Simulation summary

amorphous In-Ga-Zn oxide (In:Ga:Zn = 4:1:1), Zn atom (neighbours O at 1.87, 1.91 and 1.93 Å; nearest metal In at 3.05 Å; 1.96 Å from the defect) at an O vacancy holding one H (charge 0; as H on metal; the missing O was bonded to 1 In and 2 Ga; nearest metals In at 1.9 Å, Zn at 2.0 Å, In at 2.4 Å, In at 2.5 Å and Ga at 3.4 Å) by r2SCAN (remark: a learned potential made the glass; the structure isn't a minimum in HSE06; this form is never the stable one in HSE06) => net s spin on the atom (in its PAW sphere) 0.002 electrons, net p spin on the atom (in its PAW sphere) 0.016 electrons, net d spin on the atom (in its PAW sphere) 0.019 electrons
CaCu2Si2 (space group I4/mmm) by r2SCAN (remark: not checked against measurements) => share of the Fermi surface area (open sheets) 90 %, share of the Fermi surface area (closed hole pockets) 9 %
overall reaction TiCl4(g) + 4 SiH3CH3(g) = TiSi2(s) + 2 SiCl2(g) + 4 H2(g) + 4 CH4(g) by rev-vdW-DF2 (remark: this method missed its lab check, putting depositions too far uphill) => electronic reaction energy 1.35 eV, reaction free energy with each gas at 1 bar (200 °C) -1.35 eV, reaction free energy with each gas at 1 bar (300 °C) -1.90 eV, reaction free energy with each gas at 1 bar (400 °C) -2.45 eV
HfSiO4 (amorphous), reaction Si-O + H2 → Si-H + H-O of one molecule with one Si-O bond, at one 1.6 Å bond picked for a low product, with the attacked Si bonded to 4 O, and the leaving O to 2 Si at an angle of 130° to the bond by PBE0-D3(BJ) on r2SCAN+rVV10 geometries (remark: a learned potential made the glass) => calculated gap of the cell at Γ (before the molecule comes) 6.72 eV, calculated gap of the cell at Γ (with the molecule beside it, before it reacts) 6.74 eV